SevenNet-0 (machine-learned potential) run on MoCu3Al6 (P3m1) finished: C44 = 23.24 GPa, Hill-averaged Poisson ratio = 0.455
PET-OMat-S (machine-learned potential) run on CaLaYCu6 (P6/mmm) finished: C44 = 21.94 GPa, Hill-averaged Poisson ratio = 0.364, longitudinal acoustic velocity (polycrystalline average) = 3.827 km/s, S-wave velocity of the polycrystalline material = 1.767 km/s, Debye temperature Θ_D from the average sound velocity = 220.0 K
PET-OMat-S (machine-learned potential) run on In7P6Sb (R3m) finished: C44 = 24.58 GPa, Hill-averaged Poisson ratio = 0.280, Vickers hardness predicted by an empirical model = 4.124 GPa, longitudinal acoustic velocity (polycrystalline average) = 4.335 km/s, S-wave velocity of the polycrystalline material = 2.397 km/s, Debye temperature Θ_D from the average sound velocity = 262.7 K
optPBE-vdW run on α′-Ag3In (Pm-3m) finished: C44 = 31.10 GPa, Hill-averaged Poisson ratio = 0.384, longitudinal acoustic velocity (polycrystalline average) = 3.237 km/s, S-wave velocity of the polycrystalline material = 1.406 km/s, Debye temperature Θ_D from the average sound velocity = 176.2 K
BEEF-vdW run on BeCd5S4Te2 (P3m1) finished: C44 = 12.24 GPa, Hill-averaged Poisson ratio = 0.350, longitudinal acoustic velocity (polycrystalline average) = 3.725 km/s, S-wave velocity of the polycrystalline material = 1.790 km/s, Debye temperature Θ_D from the average sound velocity = 198.2 K
PBEsol run on Cs2IrF5 (P4/mmm) finished: C44 = 8.93 GPa, highest Γ-point phonon frequency of the simulation cell = 620.6 1/cm, Hill-averaged Poisson ratio = 0.294, longitudinal acoustic velocity (polycrystalline average) = 2.721 km/s, S-wave velocity of the polycrystalline material = 1.471 km/s, Debye temperature Θ_D from the average sound velocity = 175.6 K
MACE-MPA-0 (machine-learned potential) run on InGeSb (P63mc) finished: C44 = 16.72 GPa, Hill-averaged Poisson ratio = 0.339, longitudinal acoustic velocity (polycrystalline average) = 2.588 km/s, S-wave velocity of the polycrystalline material = 1.278 km/s, Debye temperature Θ_D from the average sound velocity = 142.2 K
PET-MAD-S 1.6 (machine-learned potential) run on Hf3Pd2In3 (P-62m) finished: C44 = 78.99 GPa, Hill-averaged Poisson ratio = 0.285, longitudinal acoustic velocity (polycrystalline average) = 4.091 km/s, S-wave velocity of the polycrystalline material = 2.245 km/s, Debye temperature Θ_D from the average sound velocity = 275.1 K
MACE-MPA-0 (machine-learned potential) run on FeAl6Ge2 (P-62m) finished: C44 = 25.70 GPa, Hill-averaged Poisson ratio = 0.373, longitudinal acoustic velocity (polycrystalline average) = 5.237 km/s, S-wave velocity of the polycrystalline material = 2.358 km/s, Debye temperature Θ_D from the average sound velocity = 315.0 K
MACE-MPA-0 (machine-learned potential) run on VMnPd6 (P4/mmm) finished: C44 = 100.2 GPa, Hill-averaged Poisson ratio = 0.300, longitudinal acoustic velocity (polycrystalline average) = 5.042 km/s, S-wave velocity of the polycrystalline material = 2.696 km/s, Debye temperature Θ_D from the average sound velocity = 362.9 K
PET-OMat-S (machine-learned potential) run on Ti2MnAu9 (P4/mmm) finished: C44 = 12.04 GPa, Hill-averaged Poisson ratio = 0.453, longitudinal acoustic velocity (polycrystalline average) = 2.947 km/s, S-wave velocity of the polycrystalline material = 0.864 km/s, Debye temperature Θ_D from the average sound velocity = 112.6 K
PBEsol run on In4Al2NAs5 (P3m1) finished: C44 = 23.10 GPa, Hill-averaged Poisson ratio = 0.317, longitudinal acoustic velocity (polycrystalline average) = 4.438 km/s, S-wave velocity of the polycrystalline material = 2.299 km/s, Debye temperature Θ_D from the average sound velocity = 265.3 K